DFT results

At the transition-state theory on optB88-vdW//r2SCAN+rVV10 level, bis(ethylcyclopentadienyl)ruthenium adsorbed on a full inhibitor layer of dichlorodimethylsilane (bound by SiMe2Cl2 + H* → SiC2H6Cl* + HCl; 2.8 per nm²) on amorphous SiO2 with 4.1 OH per nm² (1.45 nm² cell, gas at 10 Pa) (remark: not checked against measurements; one patch of a glass that a learned potential made; the slab has a lower form; with estimated vibrations) shows a log10 of the equilibrium fractional coverage by the intact molecule at 250 °C, ignoring reactions of -7.1.